{"compound": "Ga₃AlNAs₃", "space_group": "#156", "method": "GGA-PBEsol", "density of states within about 0.2 eV of the Fermi energy [states/eV per atom]": 0.079}